Calculated properties

- trigonal SrAgCu2Sb2 in P-3m1, #164, La_Sr, 1 in every 4 substituted: r²SCAN+D3(BJ)+SOC (remark: doubtful: it includes the strain energy of another functional's geometry) substitution energy E_sub -0.7 eV
- trigonal RuNiSi in P3m1, #156: DFT-PBEsol bulk modulus B 258 GPa
- orthorhombic Cd2HgTe3(100) surface in Pmn21, #31, 9.2 Å thick film: hybrid DFT (HSE06) theoretical smallest direct gap 1.812 eV
- rhombohedral NbV2C2(11-20) surface in R-3m, #166, 7.5 Å thick film: HSE03 (remark: doubtful) workfunction 3.5 eV